Computed values

compound; symmetry; functional; remark; thermoelectric power of the undoped crystal at 600 K with density-of-states scattering [uV/K]; thermoelectric power of the undoped crystal at 900 K with density-of-states scattering [uV/K]
ε-InSe; P-6m2; r²SCAN with spin–orbit coupling; The undoped crystal's own electrons and holes change the coefficient by 10 μV/K or more up to 10¹⁸ per cm³ at 900 K, and the second set's often at heavier doping and lower temperature too. Those values hang on the gap, and on giving electrons and holes the same relaxation time. r2SCAN usually makes a gap too narrow. HSE06 gives these bands a gap of 1.13 eV; -671; -457